bare m-HfO2(-111) surface, surface Hf atom (bonded to 6 O, and to Cl of the adsorbate; 1.3 Å below the adsorbate-free surface's top heavy atom; one of 4 alike) beside reacted SiCl4 (split into Cl3Si (on Hf and O) and Cl (on Hf)), adsorbate coverage of 0.76 per nm² by PBEsol ΔSCF on r2SCAN+rVV10 geometries (remark: its lab check passed, but had no case like this; other products may be lower; less sure for a transition metal in a compound) -> ΔE_B(Hf 4f7/2) relative to the substrate line 0.11 eV